First-principles data

Calculations on the tetragonal (P42/nmc) phase of ZrO₂ with cation-site La on 3.12% of cation sites and anion-site F on 1.56% of anion sites (stress-free, one quasi-random Zr31LaO63F cell) with r2SCAN+rVV10 yield a mean atomic charge of La from Bader analysis of 2.15 e, a mean atomic charge of Zr from Bader analysis of 2.70 e, a mean atomic charge of O from Bader analysis of -1.35 e and a mean atomic charge of F from Bader analysis of -0.81 e.